Calculated properties

When a surface Ti atom (bonded to 5 O and H; 0.8 Å below the adsorbate-free surface's top heavy atom) beside intact adsorbed SiHMe3 on bare, unpassivated (101) surface of the anatase polymorph of TiO2 (coverage 0.86 per nm²) is calculated with HSE06 ΔSCF on r2SCAN+rVV10 geometries (remark: its lab check passed, but had no case like this; its calibration, in a metal, may not carry over; less sure for a transition metal in a compound), the core-level Ti 2p3/2 binding energy (from the vacuum level of the adsorbate-free surface, calibrated to one measured line) is 463.53 eV. We ran PBEsol ΔSCF on r2SCAN+rVV10 geometries on a Ti atom (bonded to 4 F, and to 2 Si of the surface) of intact adsorbed TiF4 on bare, unpassivated (001) surface of the C54 polymorph of TiSi2 (coverage 0.64 per nm²) (remark: its lab check passed, but had no case like this; the thin slab distorts; the surface is metastable, as it has a lower form; its calibration, in a metal, may not carry over; less sure for a transition metal in a compound) and found that its core-level Ti 2p3/2 binding energy (from the Fermi level, calibrated to one measured line) is 455.56 eV. When a surface Ti atom (bonded to 5 N, and to Cl of the adsorbate; level with the adsorbate-free surface's top heavy atom) beside reacted SiH3Cl (split into SiH3 (on N and Ti) and Cl (on Ti)) on clean (100) surface of TiN (coverage 0.86 per nm²) is calculated with PBEsol ΔSCF on r2SCAN+rVV10 geometries (remark: its lab check passed, but had no case like this; its calibration, in a metal, may not carry over; other products may be lower), the core-level Ti 2p3/2 binding energy (from the Fermi level, calibrated to one measured line) is 454.91 eV. We ran r2SCAN ΔSCF on r2SCAN+rVV10 geometries on a Ti atom (in Br3Ti; bonded to 3 Br, and to 4 Si and 3 Co of the surface) of reacted TiBr4 (split into Br3Ti (on Co and Si) and Br (on Co and Si)) on clean CoSi2(111) with the surface stacking sequence Si/Co/Si (coverage 0.91 per nm²) (remark: its lab check passed, but had no case like this; its calibration, in a metal, may not carry over; other products may be lower; less sure for a transition metal in a compound) and found that its core-level Ti 2p3/2 binding energy (from the Fermi level, calibrated to one measured line) is 454.71 eV. When a Ti atom (in C9H21O3Ti; bonded to 3 O, and to 3 O of the surface) of the adsorbed product of the step O-H* + Ti(OiPr)4 → O-Ti(OiPr)3* + iPrOH on (001)-oriented monoclinic ZrO2 after surface hydroxylation (7.5 × 10¹⁴ OH/cm² in bridging sites) (coverage 0.93 per nm²) is calculated with r2SCAN ΔSCF on r2SCAN+rVV10 geometries (remark: its lab check passed, but had no case like this; its calibration, in a metal, may not carry over; the product may have lower forms; less sure for a transition metal in a compound), the core-level Ti 2p3/2 binding energy (from the vacuum level of the adsorbate-free surface, calibrated to one measured line) is 462.49 eV. When a Ti atom (bonded to 2 C at 2.12 to 2.17 Å, 1 O at 2.13 Å and 2 Al at 2.78 to 2.92 Å; bonded to the added C; in the electrode's outer plane) at interstitial C (0.5 Å outside the electrode's outer plane) in a stack of monoclinic HfO2(001) between Ti3AlC(001) electrodes is calculated with PBEsol ΔSCF on r2SCAN geometries (remark: atoms' shifts narrowly missed their lab check; one small model of the interface; the stack's own moments are left out), the core-level Ti 2p3/2 binding energy (from the Fermi level, calibrated to one measured line) is 454.80 eV, the core-level Ti 2p binding-energy shift (relative to the mean line inside the electrode without the defect) is 0.21 eV, the initial-state part of the Ti 2p shift (relative to the mean line inside the electrode without the defect) is 0.25 eV and the final-state (screening) part of the Ti 2p shift (relative to the mean line inside the electrode without the defect) is -0.04 eV. We ran RPBE ΔSCF on r2SCAN+rVV10 geometries on a surface Ti atom (bonded to H and 9 Ti, and to N, C and Si of the adsorbate; 0.3 Å above the adsorbate-free surface's top heavy atom) beside reacted SiMe2(NMe2)2 (split into C4H10NSi (on Ti), 2 × H (on Ti) and C2H6N (on Ti)) on Ti(0001) (clean surface) (coverage 0.84 per nm²) (remark: its lab check passed, but had no case like this; other products may be lower) and found that its core-level Ti 2p3/2 binding energy (from the Fermi level, calibrated to one measured line) is 454.00 eV and its core-level Ti 2p3/2 binding-energy shift (relative to the substrate's own line) is 0.27 eV. We ran PBEsol ΔSCF on r2SCAN+rVV10 geometries on a Ti atom (in I3Ti; bonded to 3 I, and to O and 2 Ir of the surface) of reacted TiI4 (split into I3Ti (on Ir and O) and I (on Ir)) on (2×2)-O_fcc/Ir(111) at θ_O = 0.25 (coverage 0.98 per nm²) (remark: its lab check passed, but had no case like this; its calibration, in a metal, may not carry over; other products may be lower; less sure for a transition metal in a compound) and found that its core-level Ti 2p3/2 binding energy (from the Fermi level, calibrated to one measured line) is 454.97 eV.